Q: What does ωB97X-D3(BJ) give for the transition state of the gas-phase protolysis MoO2F2 + CH3CH(CH3)OH → MoO2(CH3CH(CH3)O)F + HF (on the singlet potential energy surface)?
A: The r_Mo–F (breaking bond) is 2.23 Å, the Mayer bond order for the Mo-F bond being cleaved is 0.36, the r_H–O (breaking bond) is 1.24 Å, the Mayer bond order for the H-O bond being cleaved is 0.39, the length of the forming Mo–O bond is 2.00 Å and the Mayer bond order of the developing molybdenum–oxygen bond is 0.62.

Q: What does ωB97X-D3(BJ) give for the transition state of the gas-phase ligand exchange MoOF4 + SiH2I2 → MoOF3I + SiH2FI (singlet path)?
A: The r_Mo–F (breaking bond) is 2.04 Å, the Mayer bond order for the Mo-F bond being cleaved is 0.46, the r_Si–I (breaking bond) is 2.50 Å, the Mayer bond order for the Si-I bond being cleaved is 0.88, the length of the forming Mo–I bond is 2.84 Å and the Mayer bond order of the developing molybdenum–iodine bond is 0.69.

Task: estimate the ωB97X-D3(BJ) result for the MoF5 + HCOOH → Mo(HCOO)F4 + HF TS (protolysis, gas phase) (doublet pathway).
Answer: r_Mo–F (breaking bond) 3.05 Å, Mayer bond order for the Mo-F bond being cleaved 0.11, r_H–O (breaking bond) 1.89 Å, Mayer bond order for the H-O bond being cleaved 0.00, length of the forming Mo–O bond 2.07 Å and Mayer bond order of the developing molybdenum–oxygen bond 1.00

Q: What does ωB97X-D3(BJ) give for the ligand-exchange pathway from MoF5 + SiH(CH3)3 to MoHF4 + SiF(CH3)3 in the gas phase?
A: The first reactant's reacting Mo–F bond length is 1.81 Å, the Mo–F Mayer bond order in the first reactant (reacting bond) is 0.96, the Hirshfeld atomic charge on molybdenum in reactant 1 is 1.08 e, the internuclear distance of the reacting Si–H bond in the second reactant is 1.49 Å, the MBO(Si–H) for the reacting bond in the second reactant is 0.94 and the net atomic charge of Si in the second reactant from Hirshfeld analysis is 0.36 e.

Task: estimate the ωB97X-D3(BJ) result for an intermediate of the gas-phase ligand exchange MoO2F2 + TiCl4 → MoO2ClF + TiCl3F (singlet, with both the old and the new bonds).
Answer: scissile Mo–F bond distance 2.05 Å, Mo-F MBO (bond broken on reaction) 0.35, scissile Ti–Cl bond distance 2.39 Å, Ti-Cl MBO (bond broken on reaction) 0.64, distance between the Mo and Cl atoms that become bonded in the reaction 2.50 Å and Mayer bond order of the new Mo–Cl bond made by the reaction 0.55